Relaxed structures from a DFT study of interstitial H near the interface of HfO2 on GaN(0001)

They can include metastable forms and reference structures, such as a clean host or a free molecule. Learned potentials proposed many of the starting structures, and made any amorphous part.

A periodic cell (Ga75H5Hf36N75O73, charge -1), relaxed in r2SCAN:
264
Lattice="11.4785 0 0 -0.4415 11.47 0 0.3635 -0.1144 23.3649" pbc="T T T"
N 6.744 0.411 0.125
N 8.937 2.582 0.082
N 5.796 3.356 0.093
N 4.911 6.367 0.116
N 1.852 7.031 0.129
N 10.267 7.867 0.096
N 1.003 10.247 0.126
N 0.595 1.597 0.187
N 2.584 3.962 0.16
N 10.967 4.713 0.198
N 7.014 8.627 0.199
N 4.176 9.334 0.198
N 3.671 0.972 0.336
N 8.02 5.633 0.278
N 9.344 10.925 0.342
Ga 4.385 4.558 0.72
Ga 0.575 8.422 0.695
Ga 8.831 9.071 0.712
Ga 2.808 10.582 0.743
Ga 8.498 0.832 0.816
Ga 10.725 2.897 0.815
Ga 7.559 3.783 0.785
Ga 1.272 5.271 0.787
Ga 9.839 6.114 0.838
Ga 5.852 10.066 0.83
Ga 5.399 1.607 0.871
Ga 2.266 2.197 0.917
Ga 6.639 6.856 0.938
Ga 3.563 7.591 0.869
Ga -0.317 11.381 0.983
N 4.46 4.562 2.725
N 0.526 8.381 2.709
N 8.896 9.124 2.723
N 2.747 10.657 2.75
N 8.484 0.75 2.777
N 5.387 1.526 2.807
N 2.284 2.24 2.848
N 10.687 2.986 2.794
N 7.589 3.804 2.763
N 1.37 5.309 2.764
N 9.786 6.096 2.792
N 6.677 6.845 2.847
N 3.592 7.607 2.809
N 5.838 9.96 2.794
N -0.36 11.406 2.885
Ga 6.721 0.256 3.426
Ga 3.623 0.961 3.414
Ga 8.914 2.526 3.419
Ga 5.808 3.321 3.394
Ga 2.709 4.05 3.4
Ga 11.098 4.79 3.403
Ga 8.03 5.578 3.431
Ga 4.9 6.323 3.423
Ga 1.812 7.093 3.394
Ga 10.24 7.887 3.383
Ga 7.144 8.653 3.406
Ga 4.07 9.402 3.395
Ga 0.999 10.127 3.416
Ga 9.326 10.897 3.413
Ga 0.516 1.736 3.467
N 6.715 0.222 5.372
N 3.617 0.971 5.365
N 0.513 1.746 5.409
N 8.913 2.513 5.383
N 5.818 3.292 5.352
N 2.72 4.048 5.365
N 11.106 4.802 5.373
N 8.025 5.577 5.385
N 4.924 6.336 5.374
N 1.828 7.095 5.363
N 10.232 7.871 5.356
N 7.146 8.631 5.367
N 4.061 9.386 5.359
N 0.97 10.143 5.375
N 9.341 10.908 5.369
Ga 8.477 0.72 6.011
Ga 5.387 1.495 5.972
Ga 2.293 2.253 5.988
Ga 10.675 3.029 6.033
Ga 7.584 3.789 6
Ga 4.488 4.555 5.994
Ga 1.391 5.315 6.006
Ga 9.796 6.089 6.008
Ga 6.69 6.854 6.007
Ga 3.596 7.609 5.998
Ga 0.51 8.365 6.014
Ga 8.906 9.131 6.021
Ga 5.822 9.902 5.998
Ga 2.738 10.656 5.996
Ga 11.111 11.418 5.995
N 11.551 -0.038 7.947
N 5.398 1.474 7.911
N 2.299 2.248 7.936
N 4.501 4.548 7.938
N 5.818 9.89 7.949
N 2.732 10.657 7.942
N 8.482 0.703 7.963
N 10.686 3.032 8.005
N 7.591 3.778 7.951
N 1.396 5.312 7.974
N 9.792 6.083 7.973
N 6.687 6.852 7.967
N 3.594 7.602 7.961
N 0.502 8.363 7.974
N 8.905 9.134 7.977
Ga 3.639 0.976 8.548
Ga 5.813 3.25 8.549
Ga 6.705 0.197 8.582
Ga 0.545 1.73 8.591
Ga 8.906 2.486 8.575
Ga 2.741 4.03 8.559
Ga 11.113 4.832 8.643
Ga 8.017 5.575 8.58
Ga 4.918 6.329 8.604
Ga 1.832 7.099 8.61
Ga 10.211 7.863 8.645
Ga 7.14 8.637 8.632
Ga 4.056 9.386 8.59
Ga 0.956 10.162 8.565
Ga 9.368 10.906 8.634
N 6.716 0.178 10.524
N 3.669 0.976 10.474
N 8.906 2.464 10.538
N 5.816 3.221 10.477
N 2.774 4.013 10.495
N 7.998 5.562 10.524
N 4.04 9.39 10.54
N 0.949 10.177 10.496
N 0.573 1.742 10.559
N 4.892 6.321 10.569
N 1.81 7.094 10.587
N 10.2 7.863 10.602
N 7.132 8.643 10.583
N 9.391 10.908 10.594
N 11.125 4.842 10.654
Ga 7.558 3.762 11.037
Ga 2.382 2.235 11.119
Ga 10.684 3.013 11.06
Ga 0.483 8.427 11.125
Ga 2.719 10.687 11.095
Ga 11.589 -0.043 11.249
Ga 8.462 0.65 11.152
Ga 5.419 1.455 11.201
Ga 4.532 4.498 11.163
Ga 1.49 5.261 11.17
Ga 6.685 6.857 11.152
Ga 3.577 7.629 11.188
Ga 5.785 9.909 11.241
Ga 9.717 6.102 11.297
Ga 8.89 9.136 11.346
O 10.593 2.806 12.909
O 7.505 3.649 12.892
H 8.858 9.237 12.895
O 2.509 10.975 12.879
O 5.444 1.162 13.01
O 2.512 2.3 12.992
O 4.802 4.17 12.981
O 2.11 5.279 12.967
O 6.437 6.828 12.985
O 0.634 8.622 12.988
O 0.325 0.076 13.114
O 8.34 0.602 13.06
O 9.255 6.253 13.059
O 3.401 7.856 13.059
O 5.657 9.883 13.089
Hf 0.706 1.948 13.944
Hf 8.81 2.46 13.888
Hf 1.558 7.054 13.919
Hf 6.478 5.047 14.12
Hf 3.926 0.764 14.185
Hf 5.147 8.002 14.162
Hf 1.184 10.196 14.349
Hf 3.392 4.375 14.427
O 4.731 6.01 14.614
Hf 6.817 11.102 14.551
O 11.433 5.997 14.664
O 8.877 4.13 15.014
Hf 9.411 6.231 15.003
O 6.764 9.047 15.009
O 1.45 3.471 15.077
O 1.855 0.847 15.171
O 3.008 10.471 15.225
O 7.664 1.716 15.435
O 10.418 1.871 15.352
O 3.991 2.475 15.414
O 2.434 5.983 15.457
O 1.349 8.329 15.477
O 5.562 0.275 15.604
O 7.406 6.303 15.576
O 5.944 4.084 15.811
O 11.247 10.222 15.772
O 4.193 8.346 15.946
O 8.436 10.79 15.922
O 9.645 7.975 16.208
Hf 0.715 4.963 16.296
Hf 10.649 0.222 16.689
Hf 6.014 2.181 16.72
Hf 7.788 8.886 16.688
O 9.957 5.295 16.809
Hf 2.533 2.118 16.945
Hf 9.364 3.193 16.868
Hf 4.13 10.236 16.93
Hf 3 7.16 17.139
O 2.49 4.226 17.191
Hf -0.03 8.625 17.157
O 6.112 10.013 17.305
Hf 6.625 5.465 17.441
O 4.594 5.862 17.376
O 0.693 6.601 17.502
O 0.827 1.252 17.559
O 7.53 3.471 17.551
O 11.349 3.649 17.577
O 3.533 0.486 17.665
O 6.914 7.488 17.913
O 1.976 8.956 17.897
O 9.771 1.511 18.03
O 4.372 2.715 18.136
O 10.619 10.244 18.168
H 4.181 8.279 18.269
O 6.266 0.99 18.38
O 8.217 9.607 18.681
Hf 3.736 4.595 18.81
Hf 10.365 5.671 18.804
O 8.396 5.786 18.795
O 10.4 7.695 19.09
O 4.336 10.366 19.058
Hf 11.532 2.337 19.198
O 2.835 6.473 19.162
Hf 6.441 10.636 19.235
O 5.801 4.794 19.251
O 1.976 3.123 19.401
Hf 4.414 0.986 19.619
O 10.12 3.81 19.651
Hf 7.94 7.589 19.72
Hf 2.938 8.93 19.694
Hf 9.678 10.503 19.956
O 11.493 0.559 20.22
O 6.434 8.923 20.41
O 8.457 0.219 20.47
O 2.36 10.651 20.482
O 5.607 2.483 20.727
O 1.358 7.949 20.796
O 5.858 0.088 20.872
O 3.804 4.659 20.97
O 9.976 5.984 21.044
O 9.049 8.763 21.006
Hf 6.135 4.386 21.149
O 1.14 5.159 21.143
O 4.034 7.888 21.079
O 2.934 1.523 21.175
O 6.885 6.463 21.153
O 11.593 2.776 21.332
O 7.968 3.506 21.289
Hf 10.861 7.85 21.293
O 11.143 9.901 21.296
Hf 2.59 6.419 21.358
Hf 2.064 3.346 21.504
Hf 1.443 -0.04 21.606
Hf 7.192 1.403 21.565
Hf 10.029 4.008 21.676
Hf 5.789 8.012 22.037
H 8.276 5.743 22.648
H 4.008 0.972 22.683
H 9.801 10.817 22.694

A periodic cell (Ga75H5Hf36N75O73, charge +1), relaxed in r2SCAN:
264
Lattice="11.4785 0 0 -0.4415 11.47 0 0.3635 -0.1144 23.3649" pbc="T T T"
N 6.721 0.427 0.068
N 0.596 1.633 0.141
N 8.944 2.611 0.065
N 5.78 3.388 0.071
N 2.563 4.004 0.11
N 10.979 4.736 0.134
N 4.882 6.39 0.1
N 10.253 7.88 0.104
N 1.006 10.259 0.088
N 1.84 7.029 0.194
N 7.001 8.644 0.197
N 4.166 9.354 0.197
N 8.009 5.646 0.261
N 9.341 10.941 0.296
N 3.677 0.99 0.37
Ga 4.376 4.576 0.728
Ga 0.558 8.438 0.718
Ga 8.818 9.093 0.718
Ga 8.487 0.855 0.778
Ga 10.728 2.928 0.806
Ga 7.547 3.797 0.782
Ga 1.248 5.264 0.838
Ga 9.834 6.109 0.832
Ga 5.842 10.087 0.841
Ga 2.807 10.607 0.77
Ga 5.402 1.637 0.872
Ga 2.26 2.217 0.908
Ga 6.631 6.869 0.937
Ga 3.566 7.622 0.911
Ga -0.324 11.421 0.947
N 8.473 0.771 2.741
N 4.446 4.584 2.72
N 0.515 8.405 2.71
N 8.885 9.148 2.714
N 5.386 1.55 2.801
N 2.274 2.269 2.834
N 10.68 3.012 2.778
N 7.578 3.824 2.75
N 1.355 5.324 2.784
N 9.779 6.109 2.78
N 6.666 6.864 2.84
N 3.584 7.632 2.829
N 5.827 9.985 2.791
N 2.733 10.675 2.755
N -0.368 11.432 2.849
Ga 6.718 0.281 3.428
Ga 3.615 0.987 3.409
Ga 8.905 2.543 3.408
Ga 5.801 3.344 3.399
Ga 2.701 4.069 3.417
Ga 11.081 4.807 3.425
Ga 8.021 5.598 3.431
Ga 4.894 6.342 3.437
Ga 1.798 7.117 3.409
Ga 10.224 7.905 3.384
Ga 7.134 8.675 3.409
Ga 4.061 9.43 3.414
Ga 0.981 10.155 3.422
Ga 9.318 10.924 3.401
Ga 0.505 1.759 3.46
N 6.708 0.245 5.369
N 3.606 0.996 5.359
N 0.5 1.768 5.4
N 8.903 2.534 5.371
N 5.808 3.318 5.352
N 2.709 4.071 5.372
N 11.091 4.823 5.384
N 8.014 5.601 5.381
N 4.914 6.361 5.38
N 1.814 7.119 5.37
N 10.218 7.892 5.354
N 7.135 8.655 5.365
N 4.05 9.413 5.368
N 0.954 10.168 5.377
N 9.331 10.934 5.358
Ga 11.538 -0.026 6
Ga 8.469 0.744 6.012
Ga 5.377 1.518 5.971
Ga 2.279 2.274 5.987
Ga 10.662 3.047 6.039
Ga 7.579 3.811 5.998
Ga 4.479 4.579 5.998
Ga 1.378 5.338 6.016
Ga 9.781 6.114 6.017
Ga 6.682 6.879 6.012
Ga 3.583 7.634 6.005
Ga 0.494 8.389 6.021
Ga 8.895 9.158 6.021
Ga 5.813 9.927 6.003
Ga 2.723 10.682 6
N 5.386 1.499 7.911
N 2.281 2.273 7.934
N 4.49 4.577 7.941
N 2.717 10.68 7.948
N 11.538 -0.012 7.955
N 8.471 0.728 7.968
N 10.673 3.051 8.013
N 7.588 3.804 7.951
N 1.381 5.336 7.985
N 9.776 6.108 7.982
N 6.676 6.88 7.973
N 3.578 7.629 7.968
N 0.485 8.386 7.982
N 8.894 9.161 7.982
N 5.805 9.916 7.952
Ga 3.622 1.004 8.539
Ga 5.808 3.279 8.534
Ga 6.694 0.221 8.583
Ga 0.534 1.754 8.602
Ga 8.894 2.509 8.586
Ga 2.73 4.052 8.553
Ga 11.093 4.852 8.646
Ga 8.002 5.601 8.588
Ga 4.906 6.36 8.601
Ga 1.818 7.124 8.613
Ga 7.128 8.667 8.638
Ga 4.046 9.413 8.595
Ga 0.941 10.185 8.568
Ga 9.355 10.931 8.642
Ga 10.193 7.887 8.654
N 6.702 0.205 10.531
N 3.647 1.007 10.466
N 5.812 3.258 10.461
N 2.766 4.037 10.494
N 7.975 5.592 10.54
N 0.934 10.194 10.507
N 0.567 1.766 10.584
N 8.895 2.487 10.562
N 4.878 6.359 10.572
N 1.794 7.117 10.603
N 10.179 7.882 10.62
N 7.116 8.681 10.593
N 4.031 9.416 10.553
N 9.378 10.935 10.61
N 11.101 4.862 10.664
Ga 7.546 3.787 11.049
Ga 2.375 2.266 11.131
Ga 10.675 3.033 11.081
Ga 4.529 4.531 11.127
Ga 1.468 5.277 11.143
Ga 6.666 6.9 11.149
Ga 0.463 8.447 11.13
Ga 2.707 10.716 11.077
Ga 8.444 0.673 11.164
Ga 5.401 1.495 11.156
Ga 3.562 7.659 11.193
Ga 11.578 -0.023 11.256
Ga 9.693 6.122 11.311
Ga 5.771 9.944 11.264
Ga 8.873 9.164 11.357
O 10.603 2.812 12.94
O 7.503 3.677 12.918
H 8.838 9.26 12.91
O 2.506 11.016 12.866
O 5.383 1.287 12.965
O 2.527 2.37 13.033
O 4.82 4.229 12.959
O 2.075 5.253 12.961
O 6.403 6.907 12.998
O 0.617 8.618 13.012
O 0.337 0.07 13.134
O 8.314 0.617 13.093
O 9.219 6.229 13.089
O 3.372 7.873 13.085
O 5.643 9.933 13.126
Hf 8.811 2.479 13.893
Hf 1.525 7.027 13.892
Hf 0.701 1.92 13.982
Hf 3.925 0.829 14.142
Hf 6.457 5.112 14.089
Hf 5.117 8.037 14.179
Hf 1.231 10.187 14.331
Hf 3.364 4.338 14.352
O 4.702 6.042 14.624
Hf 6.891 11.077 14.603
O 11.426 5.971 14.687
Hf 9.418 6.178 15.023
O 6.772 9.014 14.994
O 8.898 4.112 15.059
O 1.88 0.79 15.165
O 1.504 3.387 15.199
O 3.108 10.443 15.161
O 10.455 1.833 15.359
O 2.405 5.89 15.439
O 5.583 0.377 15.54
O 7.755 1.715 15.526
O 3.994 2.505 15.478
O 1.469 8.261 15.492
O 7.42 6.363 15.62
O 6.017 4.106 15.777
O 11.309 10.135 15.775
O 8.529 10.696 15.87
O 4.279 8.379 16.136
O 9.665 7.922 16.248
Hf 0.685 4.909 16.323
Hf 10.705 0.165 16.649
Hf 6.01 2.232 16.682
Hf 7.795 8.811 16.659
O 9.979 5.22 16.849
Hf 4.203 10.416 16.819
Hf 9.341 3.116 16.905
Hf 2.511 2.181 17.046
Hf 2.955 7.128 16.985
Hf -0.025 8.576 17.169
O 6.242 10.158 17.183
O 4.62 5.84 17.308
O 2.407 4.297 17.379
Hf 6.647 5.47 17.429
O 0.676 6.556 17.521
O 0.847 1.158 17.554
O 7.513 3.449 17.599
O 11.382 3.532 17.562
O 3.561 0.427 17.767
O 1.987 8.871 17.903
O 9.787 1.401 18.036
O 6.779 7.546 17.975
O 4.406 2.801 18.118
O 10.657 10.201 18.175
O 6.098 0.891 18.326
H 5.08 8.634 18.566
O 8.238 9.566 18.669
Hf 3.794 4.727 18.816
Hf 10.377 5.652 18.826
O 8.4 5.859 18.759
O 4.513 9.41 18.775
O 3.043 6.696 19.045
O 10.421 7.675 19.127
Hf 11.506 2.242 19.179
Hf 6.481 10.638 19.183
O 5.849 4.847 19.252
O 2.106 2.683 19.351
Hf 4.322 1.203 19.642
O 10.054 3.744 19.587
Hf 7.929 7.613 19.73
Hf 2.707 8.784 19.773
Hf 9.712 10.456 19.937
O 11.447 0.545 20.328
O 2.472 10.656 20.345
O 8.388 0.188 20.409
O 6.459 8.966 20.452
O 5.724 0.043 20.69
O 5.564 2.501 20.705
O 1.422 5.077 20.794
O 1.364 7.763 20.922
O 3.943 4.662 20.975
O 10.039 5.902 21.041
O 9.063 8.769 21.035
O 3.996 7.853 21.121
O 11.284 9.796 21.129
Hf 6.138 4.433 21.167
O 6.896 6.478 21.168
O 2.973 1.453 21.325
O 11.602 2.847 21.264
O 7.925 3.41 21.25
Hf 10.835 7.797 21.332
Hf 7.103 1.353 21.5
Hf 2.063 3.285 21.488
Hf 9.952 3.928 21.645
Hf 2.712 6.341 21.564
Hf 1.077 11.355 21.579
Hf 5.777 8.05 22.062
H 8.272 5.771 22.635
H 9.773 10.847 22.647
H 3.993 0.976 22.717

A periodic cell (Ga75H5Hf36N75O73, net moment 1 μB), relaxed in r2SCAN:
264
Lattice="11.4785 0 0 -0.4415 11.47 0 0.3635 -0.1144 23.3649" pbc="T T T"
N 6.733 0.424 0.098
N 8.936 2.603 0.079
N 5.777 3.389 0.084
N 4.893 6.391 0.121
N 10.264 7.874 0.089
N 1.001 10.262 0.114
N 0.59 1.61 0.168
N 2.573 3.986 0.152
N 10.968 4.727 0.174
N 1.849 7.043 0.15
N 7.012 8.638 0.194
N 4.171 9.35 0.198
N 3.666 0.991 0.333
N 8.013 5.641 0.268
N 9.34 10.937 0.323
Ga 4.372 4.58 0.733
Ga 0.564 8.438 0.701
Ga 8.831 9.081 0.709
Ga 2.805 10.602 0.749
Ga 8.492 0.849 0.8
Ga 10.724 2.915 0.814
Ga 7.546 3.795 0.786
Ga 1.259 5.28 0.806
Ga 9.835 6.12 0.832
Ga 5.848 10.08 0.833
Ga 5.394 1.632 0.859
Ga 2.258 2.213 0.913
Ga 6.637 6.864 0.943
Ga 3.56 7.617 0.894
Ga -0.324 11.398 0.978
N 4.45 4.58 2.729
N 0.519 8.398 2.708
N 8.89 9.139 2.716
N 2.739 10.672 2.748
N 8.476 0.765 2.76
N 5.382 1.543 2.795
N 2.276 2.257 2.841
N 10.681 3.002 2.788
N 7.58 3.818 2.758
N 1.36 5.324 2.771
N 9.779 6.107 2.786
N 6.67 6.859 2.847
N 3.585 7.626 2.822
N 5.832 9.975 2.79
N -0.367 11.422 2.876
Ga 6.716 0.273 3.423
Ga 3.617 0.978 3.41
Ga 8.907 2.538 3.414
Ga 5.8 3.336 3.395
Ga 2.7 4.065 3.405
Ga 11.087 4.803 3.411
Ga 8.024 5.591 3.432
Ga 4.894 6.339 3.432
Ga 1.802 7.11 3.402
Ga 10.231 7.9 3.383
Ga 7.139 8.669 3.407
Ga 4.064 9.422 3.402
Ga 0.99 10.144 3.418
Ga 9.318 10.912 3.409
Ga 0.508 1.751 3.466
N 6.708 0.236 5.367
N 3.61 0.987 5.36
N 0.504 1.76 5.405
N 8.905 2.526 5.377
N 5.81 3.307 5.351
N 2.711 4.063 5.366
N 11.096 4.815 5.377
N 8.017 5.591 5.384
N 4.917 6.352 5.378
N 1.819 7.111 5.367
N 10.222 7.885 5.355
N 7.138 8.646 5.366
N 4.054 9.403 5.362
N 0.961 10.158 5.376
N 9.333 10.923 5.364
Ga 8.469 0.735 6.011
Ga 5.38 1.509 5.97
Ga 2.284 2.266 5.984
Ga 10.665 3.041 6.035
Ga 7.579 3.803 5.998
Ga 4.481 4.57 5.993
Ga 1.381 5.33 6.009
Ga 9.786 6.104 6.011
Ga 6.684 6.87 6.01
Ga 3.588 7.626 6
Ga 0.5 8.38 6.016
Ga 8.898 9.147 6.022
Ga 5.816 9.918 6
Ga 2.729 10.672 5.996
Ga 11.101 11.433 5.996
N 11.541 -0.024 7.949
N 5.391 1.487 7.91
N 2.287 2.262 7.931
N 4.494 4.565 7.937
N 2.723 10.669 7.943
N 8.473 0.716 7.965
N 10.676 3.042 8.009
N 7.588 3.792 7.95
N 1.385 5.326 7.978
N 9.781 6.097 7.977
N 6.68 6.868 7.972
N 3.585 7.618 7.964
N 0.49 8.376 7.977
N 8.896 9.149 7.981
N 5.81 9.903 7.951
Ga 3.628 0.992 8.538
Ga 5.809 3.266 8.538
Ga 2.734 4.042 8.55
Ga 6.697 0.209 8.583
Ga 0.537 1.743 8.594
Ga 8.896 2.498 8.581
Ga 11.1 4.842 8.641
Ga 8.006 5.589 8.585
Ga 4.911 6.347 8.601
Ga 1.824 7.113 8.609
Ga 10.199 7.876 8.647
Ga 7.131 8.653 8.639
Ga 4.05 9.401 8.594
Ga 0.946 10.175 8.561
Ga 9.358 10.92 8.637
N 6.707 0.189 10.529
N 3.655 0.994 10.463
N 5.814 3.241 10.465
N 2.769 4.026 10.487
N 7.982 5.576 10.534
N 4.034 9.403 10.549
N 0.939 10.187 10.494
N 0.567 1.753 10.57
N 8.896 2.473 10.552
N 4.883 6.342 10.571
N 1.802 7.107 10.594
N 10.187 7.871 10.607
N 7.12 8.662 10.594
N 9.382 10.921 10.602
N 11.109 4.85 10.655
Ga 7.549 3.773 11.047
Ga 2.377 2.252 11.12
Ga 10.675 3.021 11.069
Ga 4.529 4.515 11.138
Ga 1.476 5.268 11.145
Ga 0.47 8.438 11.117
Ga 2.71 10.704 11.077
Ga 11.582 -0.035 11.248
Ga 8.449 0.658 11.162
Ga 5.407 1.477 11.168
Ga 6.673 6.878 11.157
Ga 3.57 7.644 11.194
Ga 9.703 6.111 11.3
Ga 5.775 9.927 11.264
Ga 8.881 9.149 11.352
O 10.593 2.8 12.923
O 7.503 3.654 12.911
O 2.087 5.263 12.949
H 8.853 9.245 12.903
O 2.499 11.005 12.86
O 5.41 1.23 12.974
O 2.514 2.343 13.005
O 4.813 4.202 12.962
O 6.414 6.862 13
O 0.625 8.624 12.987
O 0.327 0.064 13.121
O 8.324 0.597 13.084
O 9.231 6.238 13.068
O 3.393 7.856 13.08
O 5.646 9.904 13.122
Hf 8.81 2.46 13.894
Hf 1.535 7.041 13.888
Hf 0.699 1.921 13.952
Hf 6.465 5.069 14.114
Hf 3.937 0.785 14.154
Hf 5.137 8.007 14.187
Hf 1.212 10.184 14.331
Hf 3.365 4.345 14.365
O 4.719 6.008 14.632
Hf 6.872 11.071 14.596
O 11.427 5.979 14.656
O 8.902 4.114 15.037
Hf 9.415 6.203 15.006
O 6.791 9.009 14.995
O 1.463 3.424 15.122
O 1.885 0.822 15.165
O 3.067 10.43 15.165
O 10.447 1.841 15.357
O 4 2.492 15.414
O 2.416 5.935 15.417
O 7.722 1.701 15.493
O 1.401 8.295 15.467
O 5.576 0.319 15.576
O 7.419 6.323 15.602
O 6.003 4.076 15.806
O 11.306 10.192 15.786
O 8.499 10.728 15.909
O 4.268 8.332 16.092
O 9.691 7.951 16.233
Hf 0.693 4.932 16.289
Hf 10.684 0.19 16.685
Hf 6.023 2.185 16.719
Hf 7.798 8.815 16.682
O 9.979 5.279 16.819
Hf 2.536 2.138 16.944
Hf 9.359 3.148 16.886
Hf 4.164 10.318 16.866
Hf 2.985 7.069 17.058
Hf 0 8.588 17.149
O 2.464 4.255 17.233
O 6.18 10.058 17.224
Hf 6.636 5.435 17.447
O 4.603 5.806 17.354
O 0.752 6.581 17.475
O 0.849 1.24 17.57
O 7.534 3.44 17.589
O 11.345 3.625 17.591
O 3.529 0.463 17.677
O 6.864 7.476 17.945
O 2.139 8.895 17.857
O 9.786 1.461 18.031
O 4.362 2.71 18.124
O 10.67 10.21 18.179
O 6.201 0.934 18.371
H 4.507 7.809 18.557
O 8.238 9.552 18.665
Hf 3.743 4.571 18.826
Hf 10.375 5.635 18.816
O 8.407 5.792 18.777
O 4.377 10.136 18.966
O 2.93 6.551 19.136
O 10.505 7.655 19.093
Hf 11.532 2.32 19.206
Hf 6.449 10.577 19.193
O 5.804 4.769 19.255
O 1.987 3.099 19.408
Hf 4.385 0.94 19.629
O 10.079 3.769 19.643
Hf 7.925 7.555 19.748
Hf 2.886 8.923 19.732
Hf 9.693 10.47 19.942
O 11.463 0.563 20.262
O 8.43 0.169 20.435
O 6.454 8.902 20.424
O 2.389 10.701 20.424
O 5.56 2.436 20.727
O 5.817 0.017 20.818
O 1.396 7.949 20.849
O 3.826 4.662 20.978
O 9.961 5.956 21.038
O 9.074 8.731 20.988
O 1.196 5.201 21.057
O 4.039 7.907 21.083
O 2.908 1.523 21.195
Hf 6.117 4.347 21.165
O 6.867 6.433 21.166
O 11.584 2.816 21.324
O 7.934 3.436 21.268
Hf 10.88 7.816 21.288
O 11.18 9.87 21.253
Hf 2.644 6.424 21.439
Hf 7.159 1.342 21.521
Hf 2.047 3.359 21.507
Hf 1.444 -0.038 21.613
Hf 9.976 3.977 21.676
Hf 5.789 8.015 22.062
H 8.263 5.761 22.642
H 3.993 0.992 22.681
H 9.793 10.832 22.675
